Simulation summary

3-layer stack of α-In2Se3-type In2S3 (fourfold side down) in AbBcA BaAcB AbBcA stacking, stacking sequence read from the bottom up, capital letters denote anions by DFT (LDA) (remark: not checked against measurements) → fixed lattice constant (a = a_monolayer) 3.824 Å
bilayer of GaSe-type GaInS2 (S-Ga-In-S from the bottom) on SnS2 sliding from AbC AbbA to AbC BccB stacking, stacking sequence read from the bottom up, capital letters denote anions, lattice-matched by strain by DFT (LDA) (remark: not checked against measurements) → lattice constant 3.640 Å, change in the electrostatic potential discontinuity, top-side minus bottom-side vacuum 9.0 mV, magnitude of ΔP_2D/2 on switching (out-of-plane dipole per unit area) 0.040 pC/m, interlayer sliding barrier for sliding away from AbC AbbA stacking 19.86 meV per unit cell, sliding energy barrier per unit area out of AbC AbbA stacking 1.731 meV Å⁻², sliding barrier out of AbC BccB stacking 17.88 meV per unit cell
antiparallel bilayer of CdI2-type ZnBr2 on ZrS2 sliding from AbC AcB to AbC BaC stacking, stacking sequence read from the bottom up, capital letters denote anions, lattice-matched by strain by optB86b-vdW (remark: not checked against measurements) → lattice constant 3.684 Å, change in the electrostatic potential discontinuity, top-side minus bottom-side vacuum -46.6 mV, magnitude of ΔP_2D/2 on switching (out-of-plane dipole per unit area) 0.206 pC/m
SnSe2-supported SnSSe layer (Se-Sn-S bottom to top) under the AbC AbC → AbC BcA sliding transition, stacking sequence read from the bottom up, capital letters denote anions, lattice-matched by strain by r2SCAN+rVV10 (remark: not checked against measurements) → lattice constant 3.774 Å, equi-biaxial in-plane strain ε_∥ in SnSe2 -1.08 %, in-plane strain of the SnSSe layer (Se-Sn-S from the bottom), biaxial 1.02 %, magnitude of the electrostatic potential step across a lone SnSSe layer on this lattice 0.300 V, change in the electrostatic potential discontinuity, top-side minus bottom-side vacuum -0.6 mV, magnitude of ΔP_2D/2 on switching (out-of-plane dipole per unit area) 0.002 pC/m
4-layer GaS with AbbA BccB CaaC BccB stacking, stacking sequence read from the bottom up, capital letters denote anions by DFT (LDA) (remark: not checked against measurements) → fixed lattice constant (a = a_monolayer) 3.532 Å, ΔV (top vacuum − bottom vacuum) -23.3 mV, out-of-plane 2D polarization (positive upward) -0.206 pC/m
a parallel bilayer of H-WTe2 on HfS2 sliding from AbC AbA to AbC BcB stacking, sites lettered from the bottom, anions in capitals, strained to a common lattice by r2SCAN+rVV10 (remark: not checked against measurements) → lattice constant 3.582 Å, equi-biaxial in-plane strain ε_∥ in HfS2 -1.23 %, biaxial strain of the H-WTe2 layer 1.18 %
bilayer of WSiGeN4 (N-Si-N-W-N-Ge-N from the bottom) on WSi2N4 sliding from AbBcBbA BcCaCcB to AbBcBbA CaAbAaC stacking, stacking sequence read from the bottom up, capital letters denote anions, lattice-matched by strain by optB86b-vdW (remark: not checked against measurements) → lattice constant 2.932 Å, change in the electrostatic potential discontinuity, top-side minus bottom-side vacuum -306.7 mV, magnitude of ΔP_2D/2 on switching (out-of-plane dipole per unit area) 1.358 pC/m, peak interlayer shear stress (out of AbBcBbA BcCaCcB stacking) 503 MPa
a bilayer of GaSe-type Ga2SeTe (Se-Ga-Ga-Te from the bottom) on GaSe-type Ga2SeTe (Te-Ga-Ga-Se from the bottom) sliding from AbbA BaaB to AbbA CbbC stacking, sites lettered from the bottom, anions in capitals by optB86b-vdW (remark: not checked against measurements) → fixed lattice constant (a = a_monolayer) 3.935 Å
MgCl2-on-GaS bilayer (parallel, AbbA BcA → AbbA CaB sliding), stacking sequence read from the bottom up, capital letters denote anions, lattice-matched by strain by r2SCAN+rVV10 (remark: not checked against measurements) → lattice constant 3.588 Å, equi-biaxial in-plane strain ε_∥ in GaS 0.32 %, equi-biaxial in-plane strain ε_∥ in MgCl2 -0.69 %, change in the electrostatic potential discontinuity, top-side minus bottom-side vacuum -7.7 mV, magnitude of ΔP_2D/2 on switching (out-of-plane dipole per unit area) 0.034 pC/m, interlayer binding energy (in AbbA BcA stacking) 12.76 meV/Å²
bilayer of α-In2Se3-type In2Te3 (fourfold side down) on α-In2Se3-type In2Te3 (fourfold side up) sliding from AcBbA BaAcB to AcBbA CbBaC stacking, stacking sequence read from the bottom up, capital letters denote anions by DFT (LDA) (remark: not checked against measurements) → fixed lattice constant (a = a_monolayer) 4.264 Å, peak interlayer shear stress (out of AcBbA CbBaC stacking) 510 MPa
antiparallel bilayer of GaSe-type InS on ZrSe2 sliding from AbC AccA to AbC BaaB stacking, stacking sequence read from the bottom up, capital letters denote anions, lattice-matched by strain by optB86b-vdW (remark: not checked against measurements) → lattice constant 3.814 Å, change in the electrostatic potential discontinuity, top-side minus bottom-side vacuum -58.4 mV, magnitude of ΔP_2D/2 on switching (out-of-plane dipole per unit area) 0.259 pC/m
a bilayer of WSSe (S-W-Se from the bottom) on WSSe (Se-W-S from the bottom) sliding from AbA BcB to AbA CaC stacking, under a vertical pressure of 8 GPa, sites lettered from the bottom, anions in capitals by DFT (LDA) (remark: not checked against measurements) → fixed lattice constant (a = a_monolayer) 3.191 Å, change in the electrostatic potential discontinuity, top-side minus bottom-side vacuum 376.2 mV, magnitude of ΔP_2D/2 on switching (out-of-plane dipole per unit area) 1.665 pC/m, energy barrier for interlayer sliding 67.63 meV per unit cell, sliding energy barrier per unit area 7.669 meV Å⁻², peak shear stress between the layers 2081 MPa